Calculated properties

At the LAK on r²SCAN geometries level, an O atom (neighbours Ga at 1.91 Å (which has 3 O), Zn at 1.92 Å (4 O), Zn at 1.94 Å (3 O), Zn at 2.09 Å (4 O); 2.81 Å from the defect) at an O vacancy (charge +1; the missing O was bonded to 1 In, 1 Ga and 1 Zn; nearest metals Ga at 1.6 Å, Zn at 2.4 Å, In at 3.3 Å, Zn at 3.3 Å and Zn at 3.4 Å) in amorphous InGaZnO4 of low density (5.24 g/cm³) (remark: not checked against measurements; a learned potential made the glass; this form is never the stable one in HSE06) shows a ¹⁷O isotropic hyperfine coupling constant of -67.8 MHz, a ¹⁷O hyperfine tensor eigenvalue closest to zero of -55.8 MHz, an intermediate-magnitude principal component of the oxygen-17 hyperfine interaction of -56.0 MHz and a largest-magnitude principal value of the ¹⁷O hyperfine tensor of -91.6 MHz.